* trigonal Ba3Sr2Au4Zn2 (P-3m1, No. 164): r2SCAN+rVV10 resistivity–mean free path product along the worst axis 37.7 ×10⁻¹⁶ Ω m²
* monoclinic MgSc2Hf3N6 (C2/m, No. 12): r2SCAN resistivity–mean free path product along the worst axis 15.7 ×10⁻¹⁶ Ω m²
* triclinic CuAg2Zn9 (P-1, No. 2): r2SCAN resistivity–mean free path product along the worst axis 16.6 ×10⁻¹⁶ Ω m²
* orthorhombic MoCoB3 (Cmcm, No. 63): r2SCAN resistivity–mean free path product along the worst axis 21.3 ×10⁻¹⁶ Ω m²
* tetragonal Sc3TiCu4 (P4/mmm, No. 123): r2SCAN resistivity–mean free path product along the worst axis 38.1 ×10⁻¹⁶ Ω m²
* orthorhombic Ag3Ga2Al (Pmmn, No. 59): r2SCAN resistivity–mean free path product along the worst axis 15.2 ×10⁻¹⁶ Ω m²
* Mg2PtGa6 (C2/m): r2SCAN resistivity–mean free path product along the worst axis 15.3 ×10⁻¹⁶ Ω m²
* trigonal SrMgAg2Al2 (P-3m1, No. 164): r2SCAN resistivity–mean free path product along the worst axis 60.7 ×10⁻¹⁶ Ω m²
* hexagonal Ca2Ru12P7 (P-6, No. 174): r2SCAN resistivity–mean free path product along the worst axis 82.5 ×10⁻¹⁶ Ω m²
* orthorhombic SrCaCuGe2Si (Fmmm, No. 69): r2SCAN resistivity–mean free path product along the worst axis 118 ×10⁻¹⁶ Ω m²
* trigonal Hf2MoC3 (P-3m1, No. 164): r2SCAN resistivity–mean free path product along the worst axis 29.2 ×10⁻¹⁶ Ω m²
* tetragonal LaRuIrP2 (I-4m2, No. 119): r2SCAN resistivity–mean free path product along the worst axis 20.6 ×10⁻¹⁶ Ω m²